First-principles data

According to HSE, SrZnTaN3 (space group Cc) has an energy of formation of -0.89 eV/atom.

At the r²SCAN level, B4 K1 Mg1 (space group P6/mmm) shows a net moment of 0.00 μB/atom.